Calculated properties

1. interstitial hydrogen near the interface between amorphous Y2O3 and the underlying amorphous SiO2, host a-Y2O3, depth from interface 1: 3.8 Å, bonded neighbors: 1 O at q = +2, 3 Y at q = -1, Fermi level: VBM of a-Y2O3, reservoir: H2 molecules: hybrid DFT (HSE06) (remark: one site in one model; includes a wider rearrangement of the stack; a charge may be bound only by the small cell; its depth differs with its charge; not checked against measurements) formation energy, charge state +2 -4.00 eV
2. O interstitial in amorphous In-Ga-Zn-O (In:Ga:Zn = 3:2:1), site hosting a peroxide anion at net defect charge 0, cation–O distances 1.88 Å (Ga) and 2.26 Å (In) for one atom, 2.10 and 2.24 Å (both In) for the other, electron chemical potential at the CBM, ½O2 reference state: hybrid DFT (HSE06) (remark: a learned potential made the glass; not checked against measurements, and a related check on crystals missed; a single hole may be bound too weakly; one site in one model) formation energy of the defect in the -1 charge state 0.58 eV
3. interstitial oxygen near the interface between amorphous ZrO2 and the underlying amorphous SiO2, amorphous ZrO2 layer, 0.6 Å away from interface 1, bonded to 2 oxygen when the charge is +2, and to 2 silicon and 1 zirconium when it is -2, Fermi level at the top of the valence band of amorphous ZrO2, with respect to O2 molecules: hybrid DFT (HSE06) (remark: one site in one model; includes a wider rearrangement of the stack; the defect moves or rebonds away from this site; not converged with the cell's size; an unsure charge correction; its depth differs with its charge; not checked against measurements) formation energy, charge state -2 4.00 eV
4. CH3C(CH)NC(CH2)NC(CH2)CH2* on Al/Cu-terminated η2-CuAl(001), Miller indices in the b < c < a setting: r2SCAN+rVV10//rev-vdW-DF2 (remark: the same calculation in rev-vdW-DF2 missed its lab check) formation energy w.r.t. CH4(g) + NH3(g) + H2(g) 9.04 eV
5. Si vacancy near the Si2N2O/Si(001) interface, interface 1, 2.3 Å deep in Si, site with Si coordination number 4, μ_e at the VBM of Si, Si as the atomic reservoir: DFT (r2SCAN) (remark: one site in one model; a nearby site is lower; a lower state of another sort isn't counted; not converged with the cell's size; not checked against measurements) formation energy, charge state -2 5.17 eV
6. Hf(NH3)I2 on the mixed hafnium/nitrogen-terminated HfN (100) surface: rev-vdW-DF2 (remark: this method missed its lab check) formation energy w.r.t. Hf(s) + HI(g) + NH3(g) + H2(g) -5.07 eV
7. interstitial H in the HfO2/Si(001) interface region, 0.2 Å into the Si from interface 1, the upper (001) face of Si against HfO2, bonded to 1 O at charge +1, bonded to 2 Hf at charge -1, Fermi level at the VBM of Si, against H2 molecules: DFT (r2SCAN) (remark: one site in one model; its depth differs with its charge; not checked against measurements) formation energy, charge state +1 -0.81 eV, formation energy, charge state -1 1.38 eV
8. Ni(dmap) adsorbed on Ni/Si-terminated NiSi(111) precovered with 13.0 Si per nm², 1.54 nm² cell, dmap: 1-dimethylamino-2-propoxide: rev-vdW-DF2 (remark: this method missed its lab check on clean surfaces; the surface itself rearranges; the search may have missed a lower arrangement of the layer) E_f [Ni(s)/CH4(g)/H2O(g)/NH3(g)/H2(g) references] 1.73 eV
9. oxygen vacancy (V_O) in the vicinity of the HfSiO4/Si(001) interface, 1.2 Å into the amorphous HfSiO4 from interface 2, the lower (001) face of Si against HfSiO4, at a site bonded to 1 Hf + 1 Si, Fermi level at the VBM of Si, against O2 molecules: hybrid DFT (HSE06) (remark: one site in one model; not checked against measurements) formation energy, charge state +1 6.05 eV, formation energy, charge state 0 5.74 eV
10. oxygen vacancy in low-density amorphous InGaZnO4 (5.24 g/cm³), mean over 9 sites with 1 In + 1 Ga + 1 Zn around the O site, Fermi level at the conduction band minimum, against ½O2: hybrid DFT (HSE06) (remark: a learned potential made the glass; not checked against measurements) formation energy of the defect in the +2 charge state 3.81 eV
11. interstitial H near the interface of Al2O3 on cation-terminated In0.5Ga0.5As(001), 0.4 Å into the amorphous Al2O3 from interface 1, the upper cation-terminated (001) face of In0.5Ga0.5As against Al2O3, bonded to 1 O at charge +1, bonded to 1 In at charge -1, Fermi level at the VBM of In0.5Ga0.5As, against H2 molecules: HISS (remark: one site in one model; the H stays a proton, with its electrons on the stack's own atoms; a charge may be bound only by the small cell; not checked against measurements) formation energy, charge state 0 0.87 eV
12. C2H5 on I/Ir(111) at an I precoverage of 4.8 atoms/nm², slab area 1.03 × 10⁻¹⁴ cm² per cell: r2SCAN+rVV10//rev-vdW-DF2 (remark: the same calculation in rev-vdW-DF2 missed its lab check on clean surfaces) formation energy with CH4(g) and H2(g) as reference states 1.28 eV, adsorption energy difference from the bare surface (positive if weaker) 0.51 eV
13. atomic H adsorbed on Ru(10-15) precovered with 1.8 dmpd per nm², 1.69 nm² cell, dmpd: 2,4-dimethylpentadienyl: RPBE//rev-vdW-DF2 (remark: the same calculation in rev-vdW-DF2 missed its lab check on clean surfaces) formation energy relative to H2(g) -0.58 eV
14. zinc on the hafnium site near the interface of a-HfO2 on a-InGa3Zn2O8, depth 1.3 Å in a-HfO2 from interface 2, CN(O) = 6, E_F at the a-InGa3Zn2O8 VBM, chemical potentials from hcp Zn and hcp Hf: DFT (r2SCAN) (remark: one site in one model; not checked against measurements) formation energy, charge state 0 9.63 eV, formation energy, charge state -1 10.06 eV
15. a Si vacancy near the interface of Al2O3 on 4H-SiC(0001), 3.3 Å into the 4H-SiC from interface 1, the Si face, (0001), of 4H-SiC against Al2O3, at a site bonded to 4 C, Fermi level at the VBM of 4H-SiC, against Si: hybrid DFT (HSE06) (remark: one site in one model; not checked against measurements) formation energy, charge state -1 9.50 eV, formation energy, charge state -2 11.74 eV, formation energy, charge state -3 14.47 eV, formation energy, charge state -4 17.75 eV
16. AlCp adsorbed on Al-terminated NiAl(100): r2SCAN+rVV10//rev-vdW-DF2 (remark: the same calculation in rev-vdW-DF2 missed its lab check; an adsorbate's ring lies on the surface, and has nearly left its metal) formation energy (against AlCp(g)) -2.79 eV, formation energy relative to Al(s), CH4(g) and H2(g) 4.96 eV
17. interstitial O near the monoclinic HfO2(001)/amorphous SiO2 interface, 5.1 Å into the monoclinic HfO2 from interface 2, bonded to 3 Hf + 1 O at charge +2, bonded to 3 Hf at charge -2, Fermi level at the VBM of monoclinic HfO2, against O2 molecules: hybrid DFT (HSE06) (remark: one site in one model; not checked against measurements) formation energy, charge state +1 0.73 eV
18. an O vacancy near the interface of amorphous Al2O3 on monolayer WSe2, 4.8 Å into the amorphous Al2O3 from interface 1, at a site bonded to 3 Al, Fermi level at the VBM of monolayer WSe2, against O2 molecules: HISS (remark: one site in one model; not checked against measurements) formation energy, charge state +1 6.40 eV, formation energy, charge state 0 7.06 eV
19. F on O's site in amorphous In-Ga oxide (In:Ga = 1:1), at an O site originally bonded to Ga at 1.83 Å, In at 2.09 Å, In at 2.10 Å, Fermi level at the conduction band minimum, against ½F2 and ½O2: DD-PBE0 (remark: a learned potential made the glass; not checked against measurements; one site in one model; includes a lasting rearrangement of the glass) formation energy of the defect in the +1 charge state -0.57 eV
20. interstitial H in non-crystalline SnO2, mean over sites, E_F = E_CBM, vs. ½H2: DFT (r2SCAN) (remark: a learned potential made the glass; not checked against measurements) formation energy of the defect in the +1 charge state -1.59 eV, formation energy E_f of the -1 charge state (-1 state restricted to the hydride) 1.69 eV
21. CH3CH2CH/Mo5Si3(110) (Si-terminated): RPBE//rev-vdW-DF2 (remark: the same calculation in rev-vdW-DF2 missed its lab check) formation energy with CH4(g) and H2(g) as reference states 2.53 eV
22. interstitial O in the SiO2/Si(001) interface region, 7.0 Å into the Si from interface 1, bonded to 2 Si at charge 0, Fermi level at the VBM of Si, against O2 molecules: hybrid DFT (HSE06) (remark: one site in one model; not checked against measurements) formation energy, charge state 0 -2.70 eV
23. Si vacancy (V_Si) near the SiO2/4H-SiC(1-100) interface, 1.1 Å into the 4H-SiC from interface 2, at a site bonded to 3 C + 1 O, Fermi level at the VBM of 4H-SiC, against Si: HISS (remark: one site in one model; the defect moves or rebonds away from this site; not checked against measurements) formation energy, charge state +2 4.61 eV, formation energy, charge state +1 6.16 eV, formation energy, charge state 0 8.25 eV
24. CH2NH2 on θ-CuAl2(101), Al/Cu termination: rev-vdW-DF2 (remark: this method missed its lab check) formation energy w.r.t. CH4(g) + NH3(g) + H2(g) 0.55 eV